Computed values

* monoclinic HfO2, Ti-for-Hf substitution, neutral defect, directionally averaged: HSE06 (partly with r²SCAN force constants) + T-matrix and Boltzmann transport (remark: the same calculation in r2SCAN missed its lab check; the host's anharmonic force constants fit less well than usual) phonon thermal conductivity at 300 K and a defect density of 1 × 10¹⁷ cm⁻³ 13.1 W/(m·K), lattice thermal conductivity (LTC) with 1 × 10^18 defects/cm^3 at T = 300 K 13.0 W/(m·K), lattice thermal conductivity (LTC) with 1 × 10^19 defects/cm^3 at T = 300 K 12.9 W/(m·K), phonon thermal conductivity at 300 K and a defect density of 1 × 10²⁰ cm⁻³ 12.1 W/(m·K), lattice thermal conductivity at 300 K for a defect concentration of 1 × 10²¹ cm⁻³ 8.27 W/(m·K)
* AlSb (space group F-43m), Cu on Al's site, charge -2, no free-carrier scattering: PBEsol (partly with r²SCAN force constants) + T-matrix and Boltzmann transport (remark: the same calculation in r2SCAN missed its lab check on dopants that give free carriers; the defect's scattering is probably a little low) phonon thermal conductivity at 300 K and a defect density of 1 × 10¹⁷ cm⁻³ 40.7 W/(m·K), lattice thermal conductivity (LTC) with 1 × 10^18 defects/cm^3 at T = 300 K 40.5 W/(m·K), lattice thermal conductivity (LTC) with 1 × 10^19 defects/cm^3 at T = 300 K 38.4 W/(m·K), phonon thermal conductivity at 300 K and a defect density of 1 × 10²⁰ cm⁻³ 28.2 W/(m·K), lattice thermal conductivity at 300 K for a defect concentration of 1 × 10²¹ cm⁻³ 13.7 W/(m·K)
* 4H-SiC, Li-for-Si substitution, 4H, Si(k) site, neutral charge state, 3 unpaired electrons, defect concentration 1×10²⁰ cm⁻³, directionally averaged: r²SCAN + T-matrix and Boltzmann transport (remark: this method missed its lab check; leaves out scattering by the defect's spin or reorientation; the change in the bonds probably reaches beyond the atoms calculated) LTC at 300 K with the defect modelled solely by its mass difference ΔM 360 W/(m·K), lattice thermal conductivity at 300 K with defect scattering from force-constant changes only 173 W/(m·K)
* zinc-blende InP (space group F-43m, no. 216), Se-for-P substitution, N_defect = 1e20 cm^-3, charge state +1, free-carrier scattering omitted: r²SCAN + T-matrix and Boltzmann transport (remark: this method missed its lab check on dopants that give free carriers; the defect's scattering is probably a little low) lattice thermal conductivity at 300 K with defect scattering from force-constant changes only 41.4 W/(m·K)
* 3C-GaP, Ta-for-Ga substitution, uncharged, 2 unpaired e⁻: r²SCAN + T-matrix and Boltzmann transport (remark: this method missed its lab check; leaves out scattering by the defect's spin or reorientation) phonon thermal conductivity at 300 K and a defect density of 1 × 10¹⁷ cm⁻³ 103 W/(m·K), lattice thermal conductivity (LTC) with 1 × 10^18 defects/cm^3 at T = 300 K 97.3 W/(m·K), lattice thermal conductivity (LTC) with 1 × 10^19 defects/cm^3 at T = 300 K 71.5 W/(m·K), phonon thermal conductivity at 300 K and a defect density of 1 × 10²⁰ cm⁻³ 36.5 W/(m·K), lattice thermal conductivity at 300 K for a defect concentration of 1 × 10²¹ cm⁻³ 14.6 W/(m·K)
* wurtzite InN (space group P63mc), vacancy on In's site, charge -3, no free-carrier scattering, 1e20 defects/cm³, averaged over directions: PBEsol (partly with r²SCAN force constants) + T-matrix and Boltzmann transport (remark: the same calculation in r2SCAN missed its lab check on dopants that give free carriers; the defect's scattering is probably a little low; the host's gap nearly or wholly closes in this functional; a lower structure may have been missed; this charge state may not be the stable one) κ_lat at 300 K with boundary scattering (L = 20 nm) 7.26 W/(m·K), κ_lat at 300 K with boundary scattering (L = 100 nm) 12.5 W/(m·K), κ_lat at 300 K with boundary scattering (L = 1000 nm) 19.7 W/(m·K)
* wurtzite ZnO (space group P63mc), Nb on Zn's site, charge +3, no free-carrier scattering, 1e20 defects/cm³, averaged over directions: PBEsol (partly with r²SCAN force constants) + T-matrix and Boltzmann transport (remark: the same calculation in r2SCAN missed its lab check on dopants that give free carriers; the defect's scattering is probably a little low; the change in the bonds probably reaches beyond the atoms calculated) lattice thermal conductivity at 300 K with defect scattering from force-constant changes only 24.3 W/(m·K)
* α-Al2O3 (space group R-3c, no. 167), Be-for-Al substitution, 1×10²⁰ cm⁻³ defects in the +3 charge state, Be displaced from the lattice site on relaxation, without phonon–carrier scattering: HSE06 (partly with r²SCAN force constants) + T-matrix and Boltzmann transport (remark: the same calculation in r2SCAN missed its lab check on dopants that give free carriers; the defect's scattering is probably a little low) lattice thermal conductivity perpendicular to the c axis at 300 K 27.4 W/(m·K), κL ∥ c at 300 K 28.7 W/(m·K)
* BN (space group F-43m, no. 216), W-for-B substitution, charge state +1, 2 unpaired electrons, free-carrier scattering neglected, defect concentration 1 × 10²⁰ cm⁻³: HSE06 (partly with r²SCAN force constants) + T-matrix and Boltzmann transport (remark: the same calculation in r2SCAN missed its lab check on dopants that give free carriers; leaves out scattering by the defect's spin or reorientation; from a small supercell, whose images affect the defect strongly) LTC at 300 K with the defect modelled solely by its mass difference ΔM 333 W/(m·K)
* Si-I, N interstitial defect, charge state +1, free-carrier scattering neglected: HSE06 (partly with r²SCAN force constants) + T-matrix and Boltzmann transport (remark: the same calculation in r2SCAN missed its lab check on dopants that give free carriers; rough, as it's largely extrapolated to long waves; from a small supercell, whose images affect the defect strongly) lattice thermal conductivity at 300 K for a defect concentration of 1 × 10²¹ cm⁻³ 28.7 W/(m·K)
* zinc-blende AlP (space group F-43m, no. 216), As-for-Al substitution, neutral charge state: r²SCAN + T-matrix and Boltzmann transport (remark: this method missed its lab check) phonon thermal conductivity at 300 K and a defect density of 1 × 10¹⁷ cm⁻³ 105 W/(m·K), lattice thermal conductivity (LTC) with 1 × 10^18 defects/cm^3 at T = 300 K 100 W/(m·K), lattice thermal conductivity (LTC) with 1 × 10^19 defects/cm^3 at T = 300 K 78.3 W/(m·K), phonon thermal conductivity at 300 K and a defect density of 1 × 10²⁰ cm⁻³ 37.3 W/(m·K), lattice thermal conductivity at 300 K for a defect concentration of 1 × 10²¹ cm⁻³ 11.6 W/(m·K)
* w-AlN, Gd-for-Al substitution, with 1 × 10²⁰ cm⁻³ of charge-neutral defects: PBEsol (partly with r²SCAN force constants) + T-matrix and Boltzmann transport (remark: the same calculation in r2SCAN missed its lab check) lattice thermal conductivity perpendicular to the c axis at 300 K 103 W/(m·K), κL ∥ c at 300 K 107 W/(m·K)
* ZnInGaO4 (space group R3m), Fe on In's site, ordered model, neutral, 5 unpaired electrons, 1e20 defects/cm³, averaged over directions: PBEsol (partly with r²SCAN force constants) + T-matrix and Boltzmann transport (remark: the same calculation in r2SCAN missed its lab check; leaves out scattering by the defect's spin or reorientation; the real, disordered material conducts heat much less well) LTC at 300 K with the defect modelled solely by its mass difference ΔM 22.3 W/(m·K), lattice thermal conductivity at 300 K with defect scattering from force-constant changes only 22.1 W/(m·K)
* wurtzite GaN, F interstitial defect, N_defect = 1e20 cm^-3, charge state -1, free-carrier scattering omitted: HSE06 (partly with r²SCAN force constants) + T-matrix and Boltzmann transport (remark: the same calculation in r2SCAN missed its lab check on dopants that give free carriers; the defect's scattering is probably a little low) lattice thermal conductivity perpendicular to the c axis at 300 K 169 W/(m·K), κL ∥ c at 300 K 162 W/(m·K)
* c-BAs, Ga-for-B substitution, with 1 × 10²⁰ cm⁻³ of charge-neutral defects: PBEsol (partly with r²SCAN force constants) + T-matrix and Boltzmann transport (remark: the same calculation in r2SCAN missed its lab check) κ_lat at 300 K with boundary scattering (L = 20 nm) 18.7 W/(m·K), κ_lat at 300 K with boundary scattering (L = 100 nm) 51.7 W/(m·K), κ_lat at 300 K with boundary scattering (L = 1000 nm) 106 W/(m·K)
* beta-Si3N4 (space group P6_3/m, no. 176), Mg interstitial defect, q = +2, defect density 1×10²⁰ cm⁻³, without phonon-carrier scattering, orientational average: r²SCAN + T-matrix and Boltzmann transport (remark: this method missed its lab check on dopants that give free carriers; the defect's scattering is probably a little low; this method makes the pure crystal's conductivity far too high; rough, as an atom is too loosely held to be harmonic) lattice thermal conductivity at 300 K with defect scattering from force-constant changes only (defect mass neglected) 160 W/(m·K)
* cubic GaAs, Cd-for-Ga substitution, charge state -1, free-carrier scattering neglected: HSE06 (partly with r²SCAN force constants) + T-matrix and Boltzmann transport (remark: the same calculation in r2SCAN missed its lab check on dopants that give free carriers; the defect's scattering is probably a little low) phonon thermal conductivity at 300 K and a defect density of 1 × 10¹⁷ cm⁻³ 46.1 W/(m·K), lattice thermal conductivity (LTC) with 1 × 10^18 defects/cm^3 at T = 300 K 45.5 W/(m·K), lattice thermal conductivity (LTC) with 1 × 10^19 defects/cm^3 at T = 300 K 41.3 W/(m·K), phonon thermal conductivity at 300 K and a defect density of 1 × 10²⁰ cm⁻³ 29.0 W/(m·K), lattice thermal conductivity at 300 K for a defect concentration of 1 × 10²¹ cm⁻³ 14.6 W/(m·K)
* cubic diamond (C), substitutional W, neutral defect with 2 unpaired electrons, concentration 1 × 10²⁰ cm⁻³: PBEsol (partly with r²SCAN force constants) + T-matrix and Boltzmann transport (remark: the same calculation in r2SCAN missed its lab check; leaves out scattering by the defect's spin or reorientation; from a small supercell, whose images affect the defect strongly) LTC at 300 K with the defect modelled solely by its mass difference ΔM 495 W/(m·K), lattice thermal conductivity at 300 K with defect scattering from force-constant changes only 681 W/(m·K)
* diamond-cubic Ge (space group Fd-3m, no. 227), substitutional Li, charge state -3, off-site Li (interstitial–vacancy-like), free-carrier scattering neglected, defect concentration 1×10²⁰ cm⁻³: PBEsol (partly with r²SCAN force constants) + T-matrix and Boltzmann transport (remark: the same calculation in r2SCAN missed its lab check on dopants that give free carriers; rough, as its electronic state depends on the k-points; the host's gap nearly or wholly closes in this functional; rough, as a distortion around the defect is nearly unstable; the force constants are rough; sensitive to a small gap between the defect's levels) κ_lat at 300 K with boundary scattering (L = 20 nm) 4.24 W/(m·K), κ_lat at 300 K with boundary scattering (L = 100 nm) 6.33 W/(m·K), κ_lat at 300 K with boundary scattering (L = 1000 nm) 9.20 W/(m·K)
* zinc-blende InAs (space group F-43m, no. 216), S-for-As substitution, N_defect = 1e20 cm^-3, charge state +1, free-carrier scattering omitted: HSE06 (partly with r²SCAN force constants) + T-matrix and Boltzmann transport (remark: the same calculation in r2SCAN missed its lab check on dopants that give free carriers) LTC at 300 K with the defect modelled solely by its mass difference ΔM 25.5 W/(m·K)
* rutile SnO2 (space group P4_2/mnm, no. 136), Er-for-Sn substitution, charge state -1, free-carrier scattering neglected, directionally averaged: PBEsol (partly with r²SCAN force constants) + T-matrix and Boltzmann transport (remark: the same calculation in r2SCAN missed its lab check on dopants that give free carriers; the defect's scattering is probably a little low) phonon thermal conductivity at 300 K and a defect density of 1 × 10¹⁷ cm⁻³ 38.4 W/(m·K), lattice thermal conductivity (LTC) with 1 × 10^18 defects/cm^3 at T = 300 K 38.2 W/(m·K), lattice thermal conductivity (LTC) with 1 × 10^19 defects/cm^3 at T = 300 K 37.0 W/(m·K), phonon thermal conductivity at 300 K and a defect density of 1 × 10²⁰ cm⁻³ 29.8 W/(m·K), lattice thermal conductivity at 300 K for a defect concentration of 1 × 10²¹ cm⁻³ 15.4 W/(m·K)
* MgO (space group Fm-3m), In on Mg's site, charge +1, no free-carrier scattering: HSE06 (partly with r²SCAN force constants) + T-matrix and Boltzmann transport (remark: the same calculation in r2SCAN missed its lab check on dopants that give free carriers; the defect's scattering is probably a little low) phonon thermal conductivity at 300 K and a defect density of 1 × 10¹⁷ cm⁻³ 54.8 W/(m·K), lattice thermal conductivity (LTC) with 1 × 10^18 defects/cm^3 at T = 300 K 54.6 W/(m·K), lattice thermal conductivity (LTC) with 1 × 10^19 defects/cm^3 at T = 300 K 52.3 W/(m·K), phonon thermal conductivity at 300 K and a defect density of 1 × 10²⁰ cm⁻³ 41.0 W/(m·K), lattice thermal conductivity at 300 K for a defect concentration of 1 × 10²¹ cm⁻³ 19.2 W/(m·K)
* zinc-blende Ge0.5Si0.5, Be-for-Si substitution, ordered host, 1×10²⁰ defects per cm³ in charge state -2, excluding free-carrier scattering: r²SCAN + T-matrix and Boltzmann transport (remark: this method missed its lab check on dopants that give free carriers; the change in the bonds probably reaches beyond the atoms calculated; the real, disordered material conducts heat much less well) LTC at 300 K with the defect modelled solely by its mass difference ΔM 119 W/(m·K), lattice thermal conductivity at 300 K with defect scattering from force-constant changes only 97.8 W/(m·K)
* m-ZrO2, In-for-Zr substitution, charge state -1, free-carrier scattering neglected, directionally averaged: PBEsol (partly with r²SCAN force constants) + T-matrix and Boltzmann transport (remark: the same calculation in r2SCAN missed its lab check on dopants that give free carriers; the defect's scattering is probably a little low; the host's anharmonic force constants fit less well than usual) phonon thermal conductivity at 300 K and a defect density of 1 × 10¹⁷ cm⁻³ 10.7 W/(m·K), lattice thermal conductivity (LTC) with 1 × 10^18 defects/cm^3 at T = 300 K 10.7 W/(m·K), lattice thermal conductivity (LTC) with 1 × 10^19 defects/cm^3 at T = 300 K 10.6 W/(m·K), phonon thermal conductivity at 300 K and a defect density of 1 × 10²⁰ cm⁻³ 10.0 W/(m·K), lattice thermal conductivity at 300 K for a defect concentration of 1 × 10²¹ cm⁻³ 7.24 W/(m·K)
* monoclinic Ga2O3, Cl-for-O substitution, 3-fold O site (2 Ga_oct neighbors), q = +1, no phonon-carrier scattering, n_def = 1e20 cm⁻³, isotropic average: HSE06 (partly with r²SCAN force constants) + T-matrix and Boltzmann transport (remark: the same calculation in r2SCAN missed its lab check on dopants that give free carriers; the defect's scattering is probably a little low) lattice thermal conductivity at 300 K with defect scattering from force-constant changes only 14.8 W/(m·K)
* bixbyite In2O3 (space group Ia-3, no. 206), C-for-In substitution, carbon shifted to an interstitial-like position next to the vacated C2 indium site, +1 charged defects at 1×10²⁰ per cm³, scattering by free carriers omitted: r²SCAN + T-matrix and Boltzmann transport (remark: this method missed its lab check on dopants that give free carriers; rough, as an atom is too loosely held to be harmonic) LTC at 300 K with the defect modelled solely by its mass difference ΔM 12.8 W/(m·K)